First-principles data

monoclinic Ga$_2$O$_3$, $\mathrm{Ca_{Ga}}$ defect, ground-state configuration in each charge state; DD-r²SCAN (remark: not checked against measurements); minimum principal component of the elastic dipole tensor, charge state -1, Fermi level at the valence band maximum (positive for expansion): 13.1 eV; middle principal elastic dipole moment at charge -1, Fermi level at VBM (sign convention: positive expands the crystal): 14.9 eV; P$_{max}$(q = -1, E$_F$ = E$_{VBM}$), largest eigenvalue of the elastic dipole tensor (positive = expansion): 18.5 eV
clean Si(100)-p(2×2) with buckled dimers, O atom (bonded to C and Ti; one of 2 alike) of intact adsorbed Ti(OMe)4, adsorption density 0.85 nm⁻²; r²SCAN ΔSCF on r²SCAN+rVV10 geometries (remark: not checked against measurements); initial-state part of the O 1s shift (relative to O bonded to C and Ti in gaseous Ti(OMe)4): 1.93 eV
a-Ga-Zn-O (cation ratio Ga:Zn = 1:1), O atom (neighbours Ga at 1.90 Å (which has 4 O), Ga at 1.92 Å (4 O), Ga at 2.12 Å (4 O), Zn at 2.38 Å (5 O); 1.84 Å from the defect) at an O vacancy (charge +1; the missing O was bonded to 1 Ga and 2 Zn; nearest metals Ga at 1.6 Å, Zn at 1.6 Å, Zn at 2.5 Å, Ga at 3.3 Å and Ga at 3.3 Å); LAK on r²SCAN geometries (remark: not checked against measurements; a learned potential made the glass; this form is never the stable one in HSE06); oxygen-17 isotropic hyperfine coupling (HFC): -102 MHz; principal ¹⁷O hyperfine coupling constant of smallest magnitude: -87.0 MHz; ¹⁷O hyperfine principal value (intermediate in magnitude): -88.0 MHz; largest-magnitude ¹⁷O A-tensor principal component: -131 MHz
Si dangling bond with mixed Ge/O/Si backbonding near the interface of a HfO$_2$/SiO$_2$ stack on Si$_{0.75}$Ge$_{0.25}$(001) pseudomorphic to Si, 0.6 Å into the Si0.75Ge0.25 from interface 1, the upper (001) face of Si0.75Ge0.25 against SiO2, total charge 0, reaction: Si-H → bare Si + H on a nearby anion; r²SCAN + transition-state theory with a kT/h prefactor (remark: one path at one site in one model; the same calculation in HSE06 missed its lab check); log10(k$_{forward}$ [s⁻¹]), ZPE included, at 125 °C: -30.5; log10(k$_{forward}$ [s⁻¹]), ZPE included, at 400 °C: -12.5
ZnInGaO$_4$ (space group R3m), $\mathrm{Na_{Zn}}$ defect, Δμ$_i$ = 0 for all elements, relative to the elemental phases; DFT-HSE06 (remark: a lower state may be missing; not checked against measurements); E$_{form}$ (E$_F$ at midgap): 1.75 eV; stable charge state q at midgap E$_F$: -1 e; E$_{form}$ at the VBM (q = +1): 2.31 eV; E$_{form}$ at the VBM (q = 0): 2.62 eV; E$_{form}$ at the VBM (q = -1): 3.28 eV
amorphous SiO$_2$ with 4.1 OH per 100 Å² of surface, reaction O-H* + MoCl5 → O-MoCl4* + HCl at a full inhibitor layer of trimethoxy(propyl)silane (bound by Si(nPr)(OMe)3 + H* → SiC5H13O2* + CH4O; 2.8 per nm²), 1.45 nm² of surface per supercell; r²SCAN+rVV10 (remark: one patch of a glass that a learned potential made; the slab has a lower form); Bader atomic charge of the O atom taking part in the reaction, at the transition state: -1.39 e; Bader atomic charge of the H atom taking part in the reaction, at the transition state: 0.49 e; Bader atomic charge of the Mo atom taking part in the reaction, at the transition state: 2.18 e; Bader atomic charge of the Cl atom taking part in the reaction, at the transition state: -0.42 e
pristine Ru(0001), Cl atom (in ClMoO2; bonded to Mo) of the adsorbed product of the step MoO2Cl2 → MoO2Cl* + Cl*, adsorption density 0.99 nm⁻²; RPBE ΔSCF on r²SCAN+rVV10 geometries (remark: not checked against measurements; the product may have lower forms); BE(Cl 2p3/2) + Φ(adsorbate-free surface) − BE(Cl 2p3/2, Cl bonded to Mo in MoO$_2$Cl$_2$ gas): -3.08 eV
rutile GeO$_2$ (space group P4$_2$/mnm), $\mathrm{C_{Ge}}$ defect; r²SCAN with HSE06 band edges + a polaron self-interaction correction (remark: the host's gap may be too narrow; the carriers probably lie mostly on the host's atoms); (+/0) donor level above the valence band: 1.16 eV; (+/0) donor level below the conduction band: 2.59 eV
a-In-Zn-O (cation ratio In:Zn = 5:1), O atom (bonded to 3 In and 1 Zn; to 2 In and 1 Zn without the defect; 3.51 Å from the defect) at interstitial H (charge -1; as H on metal; nearest metals In at 1.9 Å, In at 2.3 Å, Zn at 2.6 Å, Zn at 2.9 Å and In at 3.2 Å); DFT-r2SCAN (remark: such values missed their lab check; a learned potential made the glass; usually not the lowest form at this charge); ¹⁷O QCC (C_Q): -1.75 MHz; quadrupolar asymmetry parameter η$_Q$: 0.88
gaseous 2,2,2-trifluoroethanol (CF3CH2OH), F atom (bonded to C; one of 3 alike), isolated molecular species; PBEsol ΔSCF on r²SCAN+rVV10 geometries; F 1s binding energy (referenced to the vacuum level, calibrated to one measured line): 694.17 eV; F 1s binding energy minus that of F bonded to H in gaseous HF: -0.14 eV
bare β-Si3N4(0001), C atom (in C3H8N; bonded to 2 H, N and C) of the adsorbed product of the step Hf(NEtMe)4 → Hf(NEtMe)3* + NEtMe*, coverage 0.67 per nm²; r²SCAN+rVV10 (remark: the surface is metastable, as it has a lower form; the product may have lower forms); minimum C–H bond length: 1.09 Å; distance from C to its farthest bonded H neighbor: 1.11 Å; bond distance R(C–N): 1.45 Å; C-C bond distance: 1.53 Å; perpendicular height above the outermost heavy atom of the adsorbate-free substrate: 1.9 Å
O vacancy in amorphous In–Ga–Zn–O with a cation ratio In:Ga:Zn of 1:1:2, model 1 (162 atoms/cell); HISS + transition-state theory with r²SCAN prefactors (remark: a learned potential made the glass; not checked against measurements; corrected for the glass's own relaxation); activation energy for defect diffusion (charge +2, 100–400 °C): 1.49 eV; log10 of the diffusion pre-exponential factor D$_0$ in cm²/s, charge state +2, 100 to 400 °C: 0.2
WC (space group P-6m2), randomly placed Si atoms on W sites, 5.9 per 100 lattice sites, or 12% of the W sites; DFT-PBEsol (remark: some light atoms bonded to each other); minimum Si–Si nearest-neighbor distance: 2.80 Å; d$_{min}$(Si–W): 2.56 Å; d$_{min}$(Si–C): 1.91 Å; minimum W–W nearest-neighbor distance: 2.78 Å; d$_{min}$(W–C): 2.05 Å; minimum C–C nearest-neighbor distance: 1.48 Å
an extra Rh atom in amorphous Al2O3, charge +1, mean over cells; DFT-r2SCAN (remark: a learned potential made the glass); Bader charge of Rh at the start of migration: 0.40 e; total magnetic moment in the initial state of migration: 0.5 Bohr magnetons; distance from Rh to its nearest atom at the start of migration: 2.08 Å; E$_{strain}$(IS) of the amorphous host, migration: 1.64 eV
lanthanum-doped ZrO$_2$ in the polar Pca2_1 phase, La on 6.25% of cation sites with compensating V_O on 1.56% of O sites, ε$_{biax}$ = -2%, (001) film, one Zr$_{30}$La$_2$O$_{63}$ SQS, monodomain, axes: 1 long, 3 along P (P = 0 in fluorite); DFT (LDA) (remark: not checked against measurements; functionals disagree widely); piezoelectric coefficient e$_{33}$: -1.44 C/m²
Rh(CH$_2$CHCH$_2$)(a) → Rh(CH$_2$CHCH)(a) + H(a) on the Rh(111) facet; rev-vdW-DF2 (remark: this method missed its lab check); E$_a$ from the adsorbed reactant: 0.58 eV
the aqueous cleavage of the Ga-Sb bond of GaCl2(H2O)-SbH2 (a cluster model of GaSb) by OH⁻, 3 further explicit waters, etchant at 1 mol/L, hydrolysis; LC-ωPBE-D3(BJ)/SMD//B3LYP-D4 (remark: this method missed its lab check; includes the metal's uptake of water; the metal may hold too few waters); free energy of the pre-reaction complex with respect to the isolated reactants at 25 °C: -61.1 kJ/mol; Gibbs free energy of the transition state (Ga–O formation, Ga–Sb cleavage, 2 H transfers) relative to the separated reactants at 25 °C: 104.2 kJ/mol; Gibbs energy ΔG of the post-reactive complex relative to the reactants at infinite separation (25 °C): -51.8 kJ/mol
freestanding (011)-oriented ZrO$_2$ thin film 12 cation layers thick, cut from the ferroelectric orthorhombic Pca2_1 phase, P along c, 1 F⁻ adsorbed on the P+ surface and 1 F substituting for O on the P− surface per 38 Å²; LDA on r²SCAN+rVV10 geometries (remark: not checked against measurements); surface energy γ (mean of both faces, relative to the crystal and free HF and H2O at 0 K): 1.03 J/m2; excess energy over the bulk monoclinic (P21/c) polymorph and free HF and H$_2$O molecules at 0 K: 243.4 meV per cation; total energy of the corresponding bulk phase relative to the bulk m-phase (P21/c): 40.1 meV per cation; difference in vacuum energy level, positively poled face minus negatively poled face: 1.91 eV
BH$_3$ on bare NiSi(010), Miller indices referred to the Pnma cell with b as the short axis, molecular adsorption, coverage 0.89 nm⁻²; rev-vdW-DF2 (remark: not checked against measurements; may include a relaxation of the slab itself; the thin slab distorts; the surface is metastable, as it has a lower form); E(adsorbate/surface) − E(surface) − ½E(B$_2$H$_6$): -0.75 eV
gaseous OsF5⁻, quintet, anion of: osmium pentafluoride; r²SCAN-D4//ωB97X-D3(BJ); electronic energy of the triplet state with respect to the quintet state: 0.53 eV
solid BCl3, molecular crystal, space group P63/m, 2 formula units per primitive cell; rev-vdW-DF2; ρ: 1.916 g/cm³; lattice constant a: 6.043 Å; lattice constant c: 6.423 Å; lowest optic mode frequency at the Brillouin-zone centre: 41 cm⁻¹
CH$_4$* decomposition into CH$_3$* and H* on iridium (111) precovered with 7.8 CH$_3$ nm⁻², slab area 1.03 × 10⁻¹⁴ cm² per cell; optB88-vdW//rev-vdW-DF2 (remark: the same calculation in rev-vdW-DF2 missed its lab check on clean surfaces' barriers; the barrier may be too high, as the path starts above the reactants' lowest state); E$_a$ from the adsorbed reactant: 1.99 eV; reverse barrier referenced to the products adsorbed separately: 0.71 eV; E$_{TS}$ − E(gas-phase reactant): 1.83 eV; transition-state energy relative to that on the clean surface, both referenced to the gas phase: 1.31 eV
(001)-oriented SrRuO$_3$/P4mm-BaTiO$_3$/SrRuO$_3$ heterostructure with SrO-terminated electrodes under short-circuit boundary conditions, 17 cation planes thick, ending in TiO2, cubic perovskite SrRuO3 strained to fit the film, abrupt single-domain model, with Zr in place of all the outermost cations at its top interface, at the bottom electrode; r²SCAN+rVV10 (remark: this method missed its lab check; a band edge is near the Fermi level in r2SCAN+rVV10, so carriers may spill into the film; includes any change in the interface's bonding); Φ$_n$(P away from electrode) − Φ$_n$(P toward electrode): 0.94 eV; electron barrier change ΔΦ$_n$ upon switching, scaled to the thick-film limit (polarization away from the electrode minus toward it): 1.21 eV; effective screening length of the electrodes: 0.156 Å
C dangling bond (backed by three Si, a C adatom on the hollow site) near the interface of SiO2 on the polar faces of 4H-SiC (model 3), 0.4 Å into the a-SiO$_2$ from interface 1, (0001) Si face of 4H-SiC in contact with SiO$_2$; DFT-r2SCAN (remark: one site in one model; shallow levels aren't counted); q(E$_F$ = E$_{VBM}$), 4H-SiC: 0.00 e; thermodynamically stable charge state with the Fermi level at the 4H-SiC CBM: -1 e
wurtzite AlN co-doped with Ca (8.33% of cation sites) and Si (8.33% of cation sites), (0001) thin film under +2% biaxial strain, one quasirandom Al$_{40}$Ca$_4$Si$_4$N$_{48}$ supercell; DFT-PBEsol (remark: not checked against measurements); longitudinal bulk acoustic wave velocity along the c axis, open circuit: 9.76 km/s
an extra Na atom in organosilicate glass (SiCOH) with one methyl group to each Si, charge +1, mean over cells; PBEsol on r²SCAN geometries (remark: not checked against measurements; the glass is a bond-switching model); migration barrier over 10 Å from the lowest-energy site: 0.76 eV
wurtzite GaN (space group P63mc), Zn on Ga's site, charge 0, spin 1/2, about Cs symmetry, nucleus: N with 3 Ga at 1.94 to 1.95 Å and 1 Zn at 2.15 Å, with the most spin; PBEsol on HSE06 geometries; ¹⁴N Fermi contact hyperfine constant: 6.89 MHz; ¹⁴N dipolar HFCC A$_{dip}$ (A∥ = A$_{iso}$ + 2A_dip): 9.57 MHz; quadrupolar coupling constant C$_Q$ for nitrogen-14: 0.71 MHz; spin-up minus spin-down electron count in the atom's Voronoi cell: 0.202 electrons
O_i in a-In-Zn-O (In:Zn = 1:1), at a site where it rests at charge 0 as a peroxide ion, with O bonded to Zn at 1.97 Å, In at 2.33 Å, In at 2.40 Å, and O bonded to In at 2.17 Å, Zn at 2.35 Å, In at 2.38 Å; HISS (remark: a learned potential made the glass; not checked against measurements, and a related check on crystals missed; a single hole may be bound too weakly; one site in one model); effective U of the defect: -1.05 eV
Gd/Nb co-substituted Pca2₁ HfO$_2$ (Gd on 6.25% of cation sites, Nb on 6.25% of cation sites), 0 GPa, Hf$_{28}$Gd$_2$Nb$_2$O$_{64}$ quasirandom supercell, single configuration, single domain, 1-axis on the long axis, 3-axis on the polarization vector as defined from cubic fluorite; DFT (LDA) (remark: not checked against measurements); stiffness matrix element C44: 92 GPa; stiffness matrix element C55: 96 GPa; stiffness matrix element C66: 137 GPa
the reaction SiFI* → SiI* + F* on Si-terminated hexagonal MoSi2(10-11); rev-vdW-DF2 (remark: this method missed its lab check; the surface itself rearranges); E$_a$ from the adsorbed reactant: 0.49 eV
reaction of surface-bound Mo(OH)N with one hydrogen adatom that leaves MoN and H$_2$O adsorbed on the Mo/N-terminated (001) face of beta-phase Mo$_2$N; optB88-vdW//rev-vdW-DF2 (remark: the same calculation in rev-vdW-DF2 missed its lab check; the program warned about an electronic state; the saddle is only one stage's, and another may be higher; DFT didn't follow the whole path); activation energy relative to the separately adsorbed reactants: 2.21 eV
In on N's site in free-standing monolayer h-BN; dielectric-dependent range-separated hybrid r²SCAN (remark: the conduction band edge is a weakly bound state; such values missed their lab check); (+/0) donor level below the conduction band: 4.73 eV; (0/−) acceptor level below the conduction band: 1.71 eV